Calculated properties

Q: What does mBEEF give for the (11-20) surface of ordered Rb0.5K0.5CdAs (space group P-3m1, No. 164) (11.3 Å film)?
A: The electron affinity (EA) is 3.31 eV.